r²SCAN run on HoBi2O4Cl (space group P4/mmm) finished: C11 = 184 GPa, C12 = 99.1 GPa, C13 = 32.1 GPa, C33 = 91.5 GPa, C44 = 24.1 GPa, C66 = 94.2 GPa
r²SCAN + SOC run on PdAgSbSe3 (space group P212121, No. 19) finished: r2SCAN+SOC band gap = 0.59 eV
r²SCAN run on Au6SrBa2 (space group P6/mmm, No. 191) finished: wavelength of the reflectance dip = 420 nm, R_min at the reflectivity dip = 29 %
r²SCAN+U run on SrCrP2O8 (space group P-1, No. 2) finished: m*_DOS (electrons) = 11 m_0, conduction-band effective DOS at room temperature = 9e+20 cm^-3, energy of the next same-spin conduction band above the lowest conduction band = 0.06 eV, absolute energy difference between the majority- and minority-spin conduction band edges = 1.91 eV, hole mass = 4.4 m_0, valence band DOS mass = 3.6 m_0